[PW91] Cd3BiNAs2 (P-6m2, #187), at 4.5 GPa: density of states within about 0.2 eV of the Fermi level = 0.212 states/eV per atom
[GGA-PBEsol] MgAs2O6 (P42/mnm) (remark: doubtful): energy of formation = -1.63 eV per atom
[GGA-PBE] titanium dioxide (TiO2) (Pca21, #29), using the ZrO2 cell parameters (remark: without LO-TO splitting): top optical phonon = 727 cm⁻¹ [lab value: unstrained TiO2 (rutile, P42/mnm): highest zone-centre phonon = 826 cm⁻¹ (Raman-active B2g mode)]
[GGA-PBE] HfNbO4 (P21/c, #14): shortest distance from Nb to another atom = 2.047 Å
[GGA-PBE] ordered CdSn0.5Ge0.5O3 (R3, #146), using the Zn2SnGeO6 cell parameters: lowest optical phonon at the zone centre (negative if imaginary) = 79.89 cm⁻¹, mean electronic relative permittivity = 4.752, long-wavelength refractive index (mean over directions) = 2.180
[HSE] GaSbSeTe2 (R3m): computed band gap = 0.00 eV
[HSE03] tristrontium tungstate (Sr3WO6) (R-3, #148), using the Ca3WO6 cell parameters: computed smallest direct gap = 4.567 eV
[HSE06@PBE] silicon carbide (SiC) (Amm2, #38), (001) biaxial strain, ε = +1%: computed band gap = 1.09 eV [lab value: unstrained SiC (4H, P63mc): band gap = 3.23 eV (300 K)]
[PET-OMat-S (machine-learned potential)] Ta2NbTiN4 (P3m1, #156), (0001) biaxial strain, ε = +0.5%: energy relative to the unstrained cell = 1.057 meV/atom, mean in-plane stress, positive in tension = 3.165 GPa
[PBE+D3(BJ)] ZrW2MoSe8 (P-6m2, #187): density of states within about 0.4 eV of the Fermi level = 0.188 states/eV per atom
[GGA-PBEsol] BaPbZr2O6 (P4/mmm, #123): volume = 14.4 Å³ per atom
[DFT-LDA] ordered W0.5Mo0.5SSe (P-6m2, #187): mean electron mass = 0.63 electron masses
[DFT-LDA] lead fluorosilicate (PbSiF6) (R-3, #148), (10-10) biaxial strain, ε = -1%: energy relative to the unstrained cell = 0.462 meV/atom, mean in-plane stress, positive in tension = -0.439 GPa
[GGA-PBEsol] Ni2MnHg (Fm-3m, #225) (remark: doubtful: the cell is unstable against strain in DFT): elastic constant C11 = 133.7 GPa, elastic constant C12 = 173.6 GPa, elastic constant C44 = 80.16 GPa
[PET-OMat-S (machine-learned potential)] CuPt-ordered Ga2AsSb (R3m): volume = 26.9 Å³ per atom
[GGA-PBEsol] PtAg (P63/mmc, #194): lattice constant a = 2.763 Å, lattice constant c = 9.458 Å, density = 16.09 g/cm³, mean distance to the nearest neighbour = 2.763 Å, shortest distance from Pt to another atom = 2.763 Å
[MACE-MPA-0 (machine-learned potential)] RuCoMnNi (Pmmm, #47): volume = 12.1 Å³ per atom
[r²SCAN] scandium aluminate (ScAlO3) (Cm, #8), uniaxial strain ε = -2.4% along [100]: lattice constant a = 11.45 Å, lattice constant b = 3.037 Å, lattice constant c = 6.363 Å, density = 3.747 g/cm³, mean distance to the nearest neighbour = 1.887 Å, shortest distance from Al to its first shell of neighbours = 1.781 Å [lab value: unstrained ScAlO3 (perovskite, Pnma): density = 4.28 g/cm³]
[GGA-PBE] LiAg2Al (Fm-3m, #225): bulk modulus = 74 GPa
[MACE-MPA-0+D3(BJ) (machine-learned potential)] NaLaSn2O6 (Fm-3m, #225) (remark: without LO-TO splitting): top optical phonon = 838 cm⁻¹
[GGA-PBE] Cs2CuAlI6 (Fm-3m) (remark: doubtful): density of states within about 0.2 eV of the Fermi level = 0.132 states/eV per atom
[PBEsol+D3(BJ)] α-cristobalite silica: lowest optical phonon at the zone centre (negative if imaginary) = 69.25 cm⁻¹
[HSEsol] NaH6SeO6F (R3, #146): computed band gap = 5.08 eV
[DFT-LDA] rutile MgF2 (P42/mnm), started as Pnnm: density = 3.321 g/cm³, mean distance to the nearest neighbour = 1.949 Å, lattice constant a = 4.549 Å, lattice constant c = 3.011 Å, shortest distance from Mg to another atom = 1.949 Å [lab value: density = 3.177 g/cm³ (sellaite, rutile type, 291 K, X-ray diffraction), a = 4.621 Å (tetragonal)]
[GGA-PBE] ordered Hf0.5Zr0.5Si0.5Ge0.5O4 (I-4m2, #119), (001) biaxial strain, ε = +2.4%: computed band gap = 4.44 eV
[GGA-PBE] LaScSi2O7 (C2) (remark: doubtful): hole mass (harmonic mean over directions) = 2.066 m_e
[GGA-PBE] ZrW3Si4 (Pmm2), +4.5% shear strain between [001] and [010]: density of states within about 0.2 eV of the Fermi level = 0.422 states/eV per atom
[PBE+D3+SOC] Al2SeS (P-6m2), -1.2% biaxial strain in the (0001) plane: computed smallest direct gap = 2.365 eV
[GGA-PBE] rock-salt TiN (Fm-3m), +2% biaxial strain in the (110) plane: density of states within about 0.2 eV of the Fermi level = 0.445 states/eV per atom, mean Fermi velocity = 6.712 10⁵ m/s, energy relative to the unstrained cell = 12.94 meV/atom, mean in-plane stress, positive in tension = 10.70 GPa
[HSE06@PBE] Cd2ZnTe3 (Cm, #8), uniaxial strain ε = +0.5% along [001]: computed band gap = 1.30 eV
[GGA-PBEsol] Pb3Zr2O7 (I4/mmm), at 12 GPa: mean electron mass = 0.39 electron masses
[GGA-PBEsol] KNaNiF4 (I4mm, #107), uniaxial strain ε = +2% along [110]: largest spin moment on one atom = 1.706 μB, energy relative to the unstrained cell = 0.786 meV/atom, uniaxial stress, positive in tension = 1.116 GPa